First-principles data

crystal & system & theory & remark & result \\
\hline
amorphous 1:4:1 indium-gallium-zinc oxide & Ga atom (with a share of the trapped electrons; neighbours O at 1.87, 1.89 and 1.90 Å; nearest metal Ga at 2.59 Å; 1.54 Å from the defect) at an O vacancy (charge 0; the missing O was bonded to 2 Ga and 1 Zn; nearest metals Ga at 1.5 Å, Ga at 1.6 Å, Zn at 2.2 Å, Zn at 3.6 Å and Zn at 3.6 Å) & r²SCAN & a learned potential made the glass & s-electron gain inside the atomic sphere vs. the same atom with no defect 0.07 \\
the reactant complex of the gas-phase addition MoOCl4 + SiH3N(CH3)2 → Mo(N(CH3)2)(SiH3O)Cl4 & singlet & ωB97M-V//ωB97X-D3(BJ) & not checked against measurements & enthalpy relative to the separated reactants at 298 K -33.8 kJ/mol \\